IrSr3O6 (Fm-3m) by r2SCAN meta-GGA => volume 15.3 Å³/atom